Calculated properties

At the r2SCAN meta-GGA level, Y7Ga16Bi (P6/mmm) shows a compression modulus of 78 GPa. According to r2SCAN+U, Co8WO4(SO4)7 (Cmm2) has a compression modulus of 77 GPa. At the r2SCAN meta-GGA level, Ca9W2O9 (I4/mmm) shows a compression modulus of 130 GPa. At the r2SCAN meta-GGA level, AgNb3Se6 (Cmc21) shows a compression modulus of 49 GPa. According to r2SCAN+rVV10, Na3Ba2Ir6B6 (I4/mmm) has a compression modulus of 52 GPa. At the r2SCAN+rVV10 level, MgWMoN4H2 (P3m1) shows a compression modulus of 134 GPa. According to r2SCAN meta-GGA, NaLi2In3Rh4F24 (R-3) has a compression modulus of 48 GPa. At the GGA-PBEsol level, PdSi9 (R-3m) shows a compression modulus of 98 GPa. According to r2SCAN+U, CrVO3 (R32) has a compression modulus of 229 GPa. According to r2SCAN meta-GGA, CaCuGa (Pnma) has a compression modulus of 62 GPa. At the r2SCAN+rVV10 level, Cu2SiSe2S (Cmc21) shows a compression modulus of 81 GPa. At the r2SCAN meta-GGA level, CoFe4Te4 (I4) shows a compression modulus of 53 GPa. According to r2SCAN+U+rVV10, LiTiV2F15 (R3c) has a compression modulus of 25 GPa. According to r2SCAN+U, W7PoO24 (P-1) has a compression modulus of 54 GPa. At the r2SCAN meta-GGA level, Cr8Se13 (P3) shows a compression modulus of 56 GPa. At the r2SCAN meta-GGA level, PrNi4Cd (F-43m) shows a compression modulus of 133 GPa. At the r2SCAN meta-GGA level, Sc6Zr21C26 (Fm-3m) shows a compression modulus of 206 GPa. At the r2SCAN meta-GGA level, Ca2AgO2Cl (R-3m) shows a compression modulus of 66 GPa. According to r2SCAN meta-GGA, Cd2ScTaO6 (P21/c) has a compression modulus of 187 GPa. Measurements on GaS (P63/mmc) find a bulk modulus of 37 GPa. At the r2SCAN+rVV10 level, GaS (P42/m) shows a compression modulus of 17 GPa. According to r2SCAN+rVV10, CdI (P-3m1) has a compression modulus of 16 GPa. At the r2SCAN+rVV10 level, SrMgSi2S6 (I4/mcm) shows a compression modulus of 35 GPa. According to r2SCAN+rVV10, Cs3K3Ba4Ta2O12 (F222) has a compression modulus of 70 GPa. At the r2SCAN meta-GGA level, Pd4Pb (I4/m) shows a compression modulus of 154 GPa. At the r2SCAN+rVV10 level, Cs4Te3Se (Pbam) shows a compression modulus of 16 GPa. At the r2SCAN+U level, ZnNiMnO4 (P4122) shows a compression modulus of 190 GPa. According to r2SCAN meta-GGA, LiPt5Cu3 (P-3m1) has a compression modulus of 203 GPa. At the r2SCAN meta-GGA level, Hf2Hg4Zn (P4/mmm) shows a compression modulus of 90 GPa. According to r2SCAN+rVV10, Cu3PS4 (Pmn21) has a compression modulus of 92 GPa. According to r2SCAN+rVV10, Zn2SiSe4 (I-4) has a compression modulus of 50 GPa. At the r2SCAN meta-GGA level, Ti2Ni4AlGe (P4/mmm) shows a compression modulus of 185 GPa. According to r2SCAN meta-GGA, CuAg5 (P4/mmm) has a compression modulus of 110 GPa.